| crystal | theory | remark | added surface stress [N/m] |
|---|---|---|---|
| Br on strained Si(111) (ε = +0.8%) | LDA | counted from the hydrogen-terminated face | -0.222 |
| +3%-strained Ge(111) with a mixed 2:1 Cl/As termination | GGA-PBEsol | counted from the hydrogen-terminated face | 0.405 |